| Crystal | Space group | Functional | Result |
|---|---|---|---|
| LaAu5Ga2 | No. 71 | r2SCAN | reflectance at a wavelength of 450 nm 51 %; reflectance at a wavelength of 550 nm 62 %; reflectance at a wavelength of 633 nm 68 %; reflectance at a wavelength of 650 nm 69 % |
| K5PuF9 | Cmc21 | r²SCAN+U | V/N 17.1 Å^3/atom |
| SrIn2Ga2 | No. 139 | r2SCAN | bulk elastic modulus 50 GPa |
| BaLaPt2As2 | No. 164 | r2SCAN | Drude plasma frequency 3.46 eV; Fermi velocity vF (rms) 7.16 ×10⁵ m/s; ρ0λ product 29.7 ×10⁻¹⁶ Ω m²; minimum unscreened plasma frequency 0.56 eV; max. plasma freq. 4.22 eV; resistivity × MFP along the best axis 20.0 ×10⁻¹⁶ Ω m² |
| ScTiGa6 | No. 123 | r2SCAN | reflectance at a wavelength of 450 nm 59 %; reflectance at a wavelength of 550 nm 63 %; reflectance at a wavelength of 633 nm 59 %; reflectance at a wavelength of 650 nm 58 % |
| C15H10Br2ClHgN3O | No. 2 | r²SCAN+rVV10 | magnitude of the Cl quadrupole coupling constant 68.3 MHz; Cl NQR frequency ν_NQR (highest line) 34.2 MHz |
| Fr2BrCl | No. 166 | r²SCAN+rVV10 | shortest Fr–Cl distance 3.55 angstrom; shortest Fr–Br distance 3.67 angstrom |
| Mg3Ir | No. 62 | r2SCAN | CIELAB lightness L* 81; CIELAB a* 1; yellowness (b*) 1; CIELAB chroma 1 |
| Sr3Zn8Al3 | No. 71 | r2SCAN | hyperbolic spectral bandwidth Δ(ħω) 0.00 eV; ⟨ε2^inter⟩ (800–2500 nm) 54 |
| Ba2GdCu5S6 | No. 12 | r2SCAN | E_above_hull 3 meV atom⁻¹; E_coh 4.53 eV/atom; calculated density 5.51 g/cm^3 |
| Mg3Al2 | No. 65 | r2SCAN | Al 3p electron count per atom (filled states) 2.8; occupied Al 3p band center relative to the Fermi level -3.28 eV |
| Pd9CuGa2 | No. 123 | r2SCAN | ε2 at 0.5 eV excluding the intraband (Drude) term 130; ε2 at 0.75 eV excluding the intraband (Drude) term 76; ε2 at 1 eV excluding the intraband (Drude) term 42; ε2 at 1.25 eV excluding the intraband (Drude) term 30; ε2 at 1.5 eV excluding the intraband (Drude) term 29; ε2 at 2 eV excluding the intraband (Drude) term 20 |